Calculations on wurtzite Al0.75Sc0.25N containing 8.33 at.% lanthanum relative to total cations ((0001)-oriented film at -1% biaxial strain, single Al32Sc12La4N48 special quasirandom structure, lowest unconstrained polarization-switching path found for 48 formula units) with HSE06 on r2SCAN+rVV10 geometries yield a computed energy band gap (at the transition state) of 3.79 eV.
With optB88-vdW//rev-vdW-DF2, we obtain for the reaction SiCl* + H* → HCl* + Si* on Si-terminated C49-TiSi2(021) (axes a < c < b) (remark: the same calculation in rev-vdW-DF2 missed its lab check) an activation barrier with respect to the separately adsorbed reactants of 1.70 eV.
With r2SCAN ΔSCF on r2SCAN+rVV10 geometries, we obtain for a surface Zr atom (bonded to 6 O, and to Cl of the adsorbate; 1.6 Å below the adsorbate-free surface's top heavy atom) beside reacted Cl2 (split into Cl (on Zr) and ClHO (with OH from the slab, on Zr)) on (-111)-oriented monoclinic ZrO2 after surface hydroxylation (4.5 × 10¹⁴ OH/cm² in bridging sites) (adsorption density 0.75 nm⁻²) (remark: its lab check passed, but had no case like this; other products may be lower; less sure for a transition metal in a compound) a zirconium 3d5/2 core-electron binding energy shift (ΔCEBE) from the same level in the substrate of -0.30 eV, a Zr 3d5/2 initial-state shift vs. the substrate line of -0.38 eV and a final-state (screening) contribution to the Zr 3d5/2 binding energy shift from the substrate line of 0.08 eV.
Calculations on P on B's site in BN (F-43m) (charge +2, no free-carrier scattering) with r2SCAN + T-matrix and Boltzmann transport (remark: this method missed its lab check on dopants that give free carriers; the defect's scattering is probably a little low) yield a lattice thermal conductivity at 300 K for a defect concentration of 1 × 10¹⁷ cm⁻³ of 814 W m-1 K-1, a lattice component of the thermal conductivity at 300 K with 1 × 10¹⁸ defects per cm³ of 805 W m-1 K-1, a 300 K lattice thermal conductivity at a defect density of 1E19 cm-3 of 739 W m-1 K-1, a lattice thermal conductivity at 300 K for a defect concentration of 1 × 10²⁰ cm⁻³ of 494 W m-1 K-1 and a lattice thermal conductivity κ_L (300 K, 1e21 defects/cm³) of 225 W m-1 K-1.
Calculations on the gas-phase reaction ZnMe(NiPr2) → ZnHMe + iPrN=CMe2 with transition-state theory on r2SCAN-D4//PBE0-D3(BJ) (remark: not checked against measurements) yield a log10(k∞/s⁻¹) at 200 °C of -3.8, a log10(k∞/s⁻¹) at 300 °C of -0.8 and a log10(k∞/s⁻¹) at 400 °C of 1.3.
With r2SCAN+rVV10, we obtain for one HF molecule in low-k organosilicate glass (SiCOH) with a 1:3 CH3:Si ratio (Si30C10O55H30 supercell) (remark: not checked against measurements; the glass is a bond-switching model) a ΔE_sol (free gas → lowest-energy site, negative if exothermic, median over 5 cells) of -0.55 eV and a ΔE_sol with ZPE (most stable site, relative to the free gas, < 0 if bound, median of 5 cells) of -0.48 eV.
With LAK on r2SCAN geometries, we obtain for a Ga atom (with a share of the trapped electrons; neighbours O at 1.85, 1.88 and 1.91 Å; nearest metal Ga at 2.48 Å; 3.45 Å from the defect) at interstitial H (charge -1; as a hydroxyl; nearest metals Ga at 2.6 Å, Zn at 2.7 Å, Ga at 3.1 Å, Ga at 3.2 Å and Ga at 3.3 Å) in amorphous Ga-Zn oxide (Ga:Zn = 5:1) (remark: such values missed their lab check; a learned potential made the glass; metals trap two of the electrons, and in HSE06 such forms are almost never as stable as charge +1; includes a lasting rearrangement of the glass) a ⁷¹Ga quadrupole coupling C_Q (eQV_zz/h) of -19.6 MHz and an EFG asymmetry parameter η of 0.52.
With DD-r2SCAN, we obtain for mercury substituting for hafnium in m-HfO2 (total magnetization (μB): 1 for q = -3, 0 for q = -4, metastable minimum for q = -3) (remark: one charge is never the lowest (negative U); it has rearranged away from the named sites) a transition level (3-/4-) above E_v of 4.37 eV and a transition level (3-/4-) below E_c of 2.21 eV.